With revPBE+D3, we obtain for the (11-20) surface of Cd2Zn3S4Te in R3m (8.1 Å film) (remark: doubtful: it includes the strain energy of another functional's geometry) a surface energy γ of 0.46 J m-2. Calculations on fluorine on the oxygen site (F_{O}) (4-fold site) in Sc3PO7 in R3m (14.3% F) with PBE yield a total spin magnetic moment of the cell of 1 μB and a max. atomic spin moment m_s of 0.202 μB.